Simulation summary

At the HSE06 level, the Si_{Ga}-V_{Ga} complex in wurtzite GaN (P6_3mc) (charge 0, spin 1, about C1 symmetry, nucleus: Ga with 4 N at 1.93 to 1.95 Å, 3.89 Å from the atom with the most spin, mean of 2 alike) (remark: the ground state is unsure; the isotropic part lacks core polarization) shows a ⁶⁹Ga A-tensor eigenvalue of least magnitude of -49.7 MHz, an intermediate-magnitude principal value of the ⁶⁹Ga hyperfine tensor of -50.7 MHz and a ⁶⁹Ga A-tensor eigenvalue of largest magnitude of -51.3 MHz.